DFT results

Formula; Space group; Case; Functional; Remark; Result
TiTaNb2Co4; Amm2, No. 38; +1.6% strain along [001], no Poisson relaxation; GGA-PBEsol; -; "density of states within about 0.2 eV of the Fermi energy 0.959 states/eV per atom; strain energy Es 2.777 meV atom⁻¹; uniaxial stress σ (positive in tension) 4.493 GPa"
BiSb (bismuth antimonide); Fm-3m, No. 225; -; GGA-PBE; doubtful; density of states within about 0.2 eV of the Fermi energy 0.228 states/eV per atom